Compound; Case; Method; Remark; Result
H2O on the (0001) surface of ruthenium; -; RPBE//rev-vdW-DF2; the same calculation in rev-vdW-DF2 missed its lab check on binding energies; "free energy of adsorption with harmonic vibrational contributions at 200 °C and 10 Pa 0.88 eV; free energy of adsorption with harmonic vibrational contributions at 300 °C and 10 Pa 1.09 eV; free energy of adsorption with harmonic vibrational contributions at 400 °C and 10 Pa 1.29 eV"
dissociation of adsorbed CHNH2 into adsorbed NH2 and CH on the Si-terminated NbSi2(10-12) surface; -; harmonic transition-state theory on rev-vdW-DF2; "this method missed its lab check on barriers; the surface itself rearranges"; "log10 k_f(200 °C) in s⁻¹ 3.7; log10 k_f(300 °C) in s⁻¹ 5.4; log10 k_f(400 °C) in s⁻¹ 6.6"
gas-phase reaction Al(OMe)3 + NH3 → Al(NH2)(OMe)2 + MeOH; -; transition-state theory on r²SCAN-D4//PBE0-D3(BJ); "not checked against measurements; the saddle lies below the separated products; the reactants first form a complex; the barrier from the reactants' complex may be much higher"; "log10 of the effective first-order rate constant in s⁻¹ for 100 Pa of coreactant at 200 °C 3.6; log10 of the effective first-order rate constant in s⁻¹ for 100 Pa of coreactant at 300 °C 4.5; log10 of the effective first-order rate constant in s⁻¹ for 100 Pa of coreactant at 400 °C 5.1"
free-standing (001)-oriented anatase TiO2 film (I41/amd, 6 cation layers thick); 2×2 cell, with 1 NH3 taken up on each face per 57 Å² cell; PBEsol on r²SCAN+rVV10 geometries; "not checked against measurements; sensitive to the arrangement of H"; absolute vacuum-level difference between the two surfaces 0.00 eV
CH2NH* → CHNH* + H* on Pt(111); -; r²SCAN+rVV10//rev-vdW-DF2; not checked against measurements; reaction energy with each species adsorbed separately -0.24 eV
reaction Ir(CH2CHCH2)(CO)3(g) → Ir(s) + 1/2 CH3CHCH2(g) + 1/2 CH2CCH2(g) + 3 CO(g); -; optB88-vdW//rev-vdW-DF2; this method missed its lab check, putting depositions too far uphill; "ZPE-uncorrected reaction energy (electronic energies only) 2.23 eV; Gibbs free energy change at 200 °C for gaseous reactants and products each at 1 bar -0.04 eV; Gibbs free energy change at 300 °C for gaseous reactants and products each at 1 bar -0.47 eV; Gibbs free energy change at 400 °C for gaseous reactants and products each at 1 bar -0.90 eV"
gaseous ScFCl2⁺; doublet, cation of: dichlorofluoroscandium; ωB97X-D3(BJ); -; energy of zero-point vibrations 0.121 eV
aqueous-phase [Hf(C4H4O6)(H2O)6]2+; "square antiprismatic, singlet, ligand bound by 1 alcohol O and 1 carboxyl O, protonated at alcohol O and carboxyl O; ligand, in any protonation state: L-tartrate"; B3LYP-D4/C-PCM with no outer waters; -; "bond length from Hf to the ligand's alcohol O 2.010 Å; bond length r(Hf–O) to the ligand's carboxyl group 2.165 Å; d_min(Hf–OH2) 2.242 Å; longest Hf–O(H2O) bond 2.298 Å"
unfunctionalized Cu2O(111); ordered monolayer of the phosphonic acid C18H39O3P (R-PO(OH)2 → RPO3H* + H*, R = octadecyl, H* on a surface anion), 3.23 molecules per nm², 1 per cell; rev-vdW-DF2; "this kind of calculation missed its lab check; such tilts were far too large; a non-stoichiometric surface may be more stable; includes a rearrangement of the surface"; θ_tilt of the chains (vs surface normal) 52 °
neutral Rh atom interacting with a neutral Lu atom in vacuum; lowest electronic state found, head-on collision, by centre-of-mass energy; scalar-relativistic Hartree-Fock; not checked against measurements; "r_min(E = 1000 eV) 0.709 Å; r_min(E = 3000 eV) 0.524 Å"
amorphous-phase InGaZnO4; "O atom (bonded to 1 In and 2 Zn; 3.52 Å from the defect) at interstitial H (charge -1; as a hydroxyl; nearest metals Zn at 2.2 Å, Zn at 2.3 Å, Ga at 2.4 Å, In at 2.7 Å and In at 3.0 Å)"; DFT-r2SCAN; "not checked against measurements; a learned potential made the glass; it may ionize in a larger cell; metals trap two of the electrons, and in HSE06 such forms are almost never as stable as charge +1; includes a lasting rearrangement of the glass; without the cell's charged background, about 0.2 eV higher per unit of positive charge; with the core hole its sign may differ"; "ΔE_B(O 1s, initial state) with respect to the pristine-film O average -0.60 eV; initial-state O 1s core-level binding energy shift relative to the same atom in the defect-free structure 0.14 eV"
wz-ZnO; (0001) film at 0% biaxial strain, single domain; DFT (LDA); not checked against measurements; "elastic modulus C11 221 GPa; elastic modulus C12 139 GPa; elastic modulus C13 124 GPa; elastic modulus C33 239 GPa; elastic modulus C44 38 GPa"